Computed values

With RPBE on rescaled r2SCAN geometries, we obtain for cleavage along a (100) plane doped with S at N sites in titanium mononitride (space group Fm-3m) (S coverage 2.79 nm⁻², i.e. 1 per 4 surface primitive cells, neutral supercell, 2.12 Å interplanar spacing at the cut, both fracture faces terminated by Ti and N) (remark: not checked against measurements) a change in work of separation per S solute atom vs. the undoped crystal, without surface relaxation of -1.17 eV, a σ_max of the rigid traction–separation curve (estimated at the r²SCAN peak position) of 22.4 GPa and a peak traction change Δσ_max/σ_max,0 relative to the pure crystal (estimated at the r²SCAN peak opening) of -16.7 %. With r2SCAN+rVV10, we obtain for an antipolar Pbca HfO2 (201) slab in vacuum (8 cation layers) (indexing cell 10.0 Å × 5.2 Å × 5.0 Å, H2O uptake of 3 per 74 Å² per side) (remark: not checked against measurements; sensitive to the arrangement of H; the k-mesh can miss a band edge) a bulk-based electron affinity of the surface with the higher vacuum level of 2.49 eV and an EA (bulk band edge, lower-vacuum-level surface) of 2.12 eV. Calculations on a C atom (in C2H5; bonded to 3 H and C, and to Ta of the surface) of reacted EtSH (split into C2H5 (on Ta), S (on Ta) and H (on Ta)) on bare θ-TaN(0001), ending in Ta (coverage 1.12 per nm²) with RPBE ΔSCF on r2SCAN+rVV10 geometries (remark: not checked against measurements; the surface is metastable, as it has a lower form; other products may be lower) yield a core-level C 1s binding-energy shift (relative to C bonded to 3 H and C in gaseous EtSH, after adding the adsorbate-free surface's work function) of -1.12 eV. Calculations on an O atom (bonded to 2 Ga and 1 Zn; 2.84 Å from the defect) at an O vacancy holding two H (charge +2; as one H on metal and a hydroxyl; the missing O was bonded to 1 In and 2 Ga; nearest metals Ga at 1.9 Å, In at 2.1 Å, Ga at 2.5 Å, In at 3.1 Å and Ga at 3.5 Å) in amorphous 2:3:1 indium-gallium-zinc oxide with DFT (r2SCAN) (remark: not checked against measurements; a learned potential made the glass; without the cell's charged background, about 0.2 eV higher per unit of positive charge; with the core hole its sign may differ) yield an initial-state O 1s binding energy relative to the average for oxygen in the defect-free film of 0.18 eV and a defect-induced initial-state shift in the O 1s binding energy of the same atom of 0.15 eV.